First-principles data

AgAu2PSe4 (space group I222) (at 1.5 GPa) was studied in HISS (remark: without LO-TO splitting), where its top zone-centre optical mode equals 467 cm⁻¹. Within LDA, Ru2CuAl (space group P4/mmm) is found to have a softest optical mode frequency at q = 0 (negative if unstable) of 41.26 cm⁻¹. CaHOF (space group R3m) (+1.6% biaxial strain in the (0001) plane, other dimensions held) was studied in SevenNet-l3i5 (machine-learned potential), where its softest optical mode frequency at q = 0 (negative if unstable) equals 214.2 cm⁻¹. Within PBEsol, ZrCuNi3Ga (space group R3m) (remark: doubtful: the cell and its end members may not have kept one structure) is found to have an E_mix (ref. ZrNi4Ga and ZrCu4Ga, both F-43m) of -7.528 meV per atom. Within HSE06, La2ZnIn (space group Pmm2) is found to have an atomic volume of 29.2 Å³/atom. ScCo2In (space group Fm-3m) was studied in PBEsol (remark: without LO-TO splitting), where its top zone-centre optical mode equals 260 cm⁻¹. CaZnGa2Al (space group I-4m2) (+3% biaxial strain parallel to (001), zero out-of-plane strain) was studied in PET-OMAD-S (machine-learned potential), where its strain energy Es equals 13.39 meV per atom and its direction-averaged in-plane stress σip (positive for tension) equals 3.517 GPa. α-LaS2 (space group P21/c) was studied in r2SCAN, where its softest optical mode frequency at q = 0 (negative if unstable) equals 67.82 cm⁻¹, its average lattice thermal conductivity at 300 K equals 3.109 W/m-K and its average lattice thermal conductivity of the isotopically pure crystal at 300 K equals 3.119 W/m-K.